Calculations on Fe₂MnPt (Pmm2) with DFT-PBE yield an electronic density of states near the Fermi level (within about 0.2 eV) of 0.805 states/eV per atom, a near-E_F spin polarization of -19.13 % and a highest spin magnetic moment among all atomic sites of 3.387 Bohr magnetons.
With rSCAN, we obtain for ordered Zr₀.₅Ti₀.₅ (Pm3̄m) (at 10 GPa) an electronic density of states near the Fermi level (within about 0.2 eV) of 1.758 states/eV per atom and an average v_F of 3.600 10⁵ m/s.
Calculations on GaSbTi₆ (P6̄m2) (at 10 GPa) with r²SCAN+rVV10 yield an electronic density of states near the Fermi level (within about 0.2 eV) of 0.880 states/eV per atom.
With DFT-PBEsol, we obtain for Co₃IrRh₂ (Cm) (+6.75% shear strain between [010] and [001]) an electronic density of states near the Fermi level (within about 0.2 eV) of 1.361 states/eV per atom, a near-E_F spin polarization of 7.01 %, a highest spin magnetic moment among all atomic sites of 1.592 Bohr magnetons, an energy difference ΔE with respect to the unstrained lattice of 21.87 meV/atom and a shear stress of 8.341 GPa.
Calculations on AlCNi₃ (Pm3̄m) with DFT-PBE yield an electronic density of states near the Fermi level (within about 0.2 eV) of 0.426 states/eV per atom, a shear modulus (VRH average) of 74.49 GPa, an aggregate Young's modulus Y (VRH) of 199.0 GPa, a single-crystal elastic constant C11 of 369.6 GPa, a single-crystal elastic constant C12 of 118.3 GPa and a single-crystal elastic constant C44 of 51.75 GPa.
Calculations on Al₃NiRu₂ (Cmmm) (+0.75% biaxial strain in the (001) plane) with DFT (LDA) (remark: doubtful: the average over energy may be far from the value at the Fermi level itself, and can even change the other way) yield an electronic density of states near the Fermi level (within about 0.2 eV) of 0.270 states/eV per atom.
With PBEsol+SOC, we obtain for B1 LaP (+1.5% biaxial strain in the (001) plane) (remark: doubtful) an electronic density of states near the Fermi level (within about 0.2 eV) of 0.104 states/eV per atom.
With PW91, we obtain for Zr3Cu4Ge2 (P-62m) (+2% uniaxial strain along [1-100], other dimensions held) an electronic density of states near the Fermi level (within about 0.2 eV) of 0.382 states/eV per atom.
Calculations on Bi₂MgZr (R3̄m) (-0.5% uniaxial strain along [0001]) with DFT-PBEsol yield an electronic density of states near the Fermi level (within about 0.2 eV) of 0.420 states/eV per atom, an average v_F of 4.959 10⁵ m/s, an energy difference ΔE with respect to the unstrained lattice of 0.055 meV/atom and a longitudinal stress in uniaxial tension (+) or compression (−) of -0.232 GPa.
Calculations on η-AuSn₄ (Ccce) with DFT-r2SCAN (remark: doubtful) yield an electronic density of states near the Fermi level (within about 0.2 eV) of 0.429 states/eV per atom.
With DFT-PBEsol, we obtain for Ge₂Ni₃Zn₃ (Pmm2) (+3.38% shear strain between [001] and [010]) an electronic density of states near the Fermi level (within about 0.2 eV) of 0.388 states/eV per atom, an energy difference ΔE with respect to the unstrained lattice of 2.224 meV/atom and a shear stress of 1.638 GPa.
Calculations on ordered CoRuSi₀.₅Ge₀.₅ (P6̄m2) (at 4 GPa) with DFT-PBE yield an electronic density of states near the Fermi level (within about 0.2 eV) of 1.366 states/eV per atom, a near-E_F spin polarization of -8.88 % and a highest spin magnetic moment among all atomic sites of 0.115 Bohr magnetons.
Calculations on a 2D sheet of Ga₂GeTe₄ with DFT-PBEsol yield an electronic density of states near the Fermi level (within about 0.2 eV) of 0.286 states/eV per atom.
Calculations on ordered Si₀.₅Ge₀.₅ (P6₃/mmc) with GFN1-xTB (tight binding) yield an electronic density of states near the Fermi level (within about 0.2 eV) of 0.458 states/eV per atom, an average v_F of 6.479 10⁵ m/s, a shear modulus (VRH average) of 36.63 GPa, an aggregate Young's modulus Y (VRH) of 98.39 GPa and a ΔE relative to the ZB phase of 368.1 meV/atom.
Calculations on Hf₂N₃Ru (I4/mmm) with DFT-PBE yield an electronic density of states near the Fermi level (within about 0.2 eV) of 0.355 states/eV per atom.
Calculations on AlPtW₆ (Pm3̄) with DFT-PBE yield an electronic density of states near the Fermi level (within about 0.2 eV) of 0.417 states/eV per atom.
Calculations on CdHg₂ (I4/mmm) with SCAN yield an electronic density of states near the Fermi level (within about 0.2 eV) of 0.270 states/eV per atom.
With DFT-PBEsol, we obtain for hcp La (P63/mmc) (remark: doubtful) an electronic density of states near the Fermi level (within about 0.2 eV) of 1.756 states/eV per atom and an average v_F of 3.350 10⁵ m/s.
Calculations on As₂Pt₂Sr (P4/nmm) (-1.5% biaxial strain in the (001) plane) with DFT-PBEsol yield an electronic density of states near the Fermi level (within about 0.2 eV) of 0.517 states/eV per atom, an energy difference ΔE with respect to the unstrained lattice of 3.145 meV/atom and an average in-plane stress (tensile positive) of -1.658 GPa.
Calculations on CMoNZr (P3̄m1) with PW91 yield an electronic density of states near the Fermi level (within about 0.2 eV) of 0.585 states/eV per atom.
With DFT-r2SCAN, we obtain for AlCNbW (P6̄m2) (at 8 GPa) an electronic density of states near the Fermi level (within about 0.2 eV) of 0.343 states/eV per atom.
Calculations on Ge2Si5C (Pmm2) (+1.8% shear strain between [010] and [001]) with DFT-PBEsol yield an electronic density of states near the Fermi level (within about 0.2 eV) of 0.053 states/eV per atom, an energy difference ΔE with respect to the unstrained lattice of 1.431 meV/atom and a shear stress of 1.412 GPa.
With DFT-PBE, we obtain for Li4HgGeO4 (C2/m) (at 3 GPa) an electronic density of states near the Fermi level (within about 0.2 eV) of 0.162 states/eV per atom.
Experiment gives Fe0.5Ni0.5 (alloy, Fm-3m) an ordered moment of 2.6 μB (for Fe, neutron diffraction and magnetometry). With DFT-r2SCAN, we obtain for FeNi (Pm3̄m) an electronic density of states near the Fermi level (within about 0.2 eV) of 1.287 states/eV per atom, an average v_F of 3.214 10⁵ m/s, a near-E_F spin polarization of -79.20 % and a highest spin magnetic moment among all atomic sites of 3.051 Bohr magnetons.
Calculations on ordered Hf₀.₇₅Zr₀.₂₅C (P4/mmm) with r²SCAN+SOC yield an electronic density of states near the Fermi level (within about 0.2 eV) of 0.119 states/eV per atom.
Calculations on Al (Fm3̄m) (at 6 GPa) with r²SCAN+D4 yield an electronic density of states near the Fermi level (within about 0.2 eV) of 0.320 states/eV per atom and an average v_F of 15.67 10⁵ m/s.
Calculations on Mo₃TaW₃ (Cm) (+1% biaxial strain in the (001) plane, other dimensions held) with DFT (LDA) yield an electronic density of states near the Fermi level (within about 0.2 eV) of 0.461 states/eV per atom.
Calculations on Ag₂Mg (Immm) (-0.75% uniaxial strain along [001]) with DFT (LDA) yield an electronic density of states near the Fermi level (within about 0.2 eV) of 0.292 states/eV per atom, an average v_F of 12.34 10⁵ m/s, an energy difference ΔE with respect to the unstrained lattice of 0.026 meV/atom and a longitudinal stress in uniaxial tension (+) or compression (−) of -0.493 GPa.
With WC, we obtain for CrGdGe₃ (P6₃/mmc) an electronic density of states near the Fermi level (within about 0.2 eV) of 0.425 states/eV per atom, a near-E_F spin polarization of -65.36 % and a highest spin magnetic moment among all atomic sites of 6.804 Bohr magnetons.
With rSCAN, we obtain for rock-salt TiN (Fm-3m) (-1% uniaxial strain along [001]) an electronic density of states near the Fermi level (within about 0.2 eV) of 0.402 states/eV per atom, an average v_F of 7.380 10⁵ m/s, an energy difference ΔE with respect to the unstrained lattice of 1.885 meV/atom and a longitudinal stress in uniaxial tension (+) or compression (−) of -6.168 GPa.
Calculations on CdCoO₂ (R3̄m) (-1.2% biaxial strain in the (11-20) plane) with DFT-PBEsol yield an electronic density of states near the Fermi level (within about 0.2 eV) of 0.955 states/eV per atom, an average v_F of 0.911 10⁵ m/s, a near-E_F spin polarization of -97.98 %, a highest spin magnetic moment among all atomic sites of 2.471 Bohr magnetons, an energy difference ΔE with respect to the unstrained lattice of 1.118 meV/atom and an average in-plane stress (tensile positive) of -1.241 GPa.
Calculations on Mo (Im3̄m) with MS2 yield an electronic density of states near the Fermi level (within about 0.2 eV) of 0.596 states/eV per atom and an average v_F of 8.030 10⁵ m/s.